Crystal	System	Theory	Remark	Change in the same atom's Mo 3d binding energy on introducing the defect [eV]	Mo 3d core-level shift in the initial-state approximation, with respect to the same atom in the absence of the defect [eV]	Mo 3d ΔBE, final-state part (with defect minus without, same atom) [eV]
monoclinic HfO2(010) sandwiched between Mo(110) electrodes	Mo atom (bonded to 1 O at 2.23 Å, 9 Mo at 2.65 to 3.32 Å and 1 Al at 2.71 Å; bonded to the added Al; in the electrode's outer plane) at Al on Mo's site (in the electrode's outer plane) in a stack	PBEsol ΔSCF on r2SCAN geometries	atoms' shifts narrowly missed their lab check; one small model of the interface	-0.15	-0.16	0.01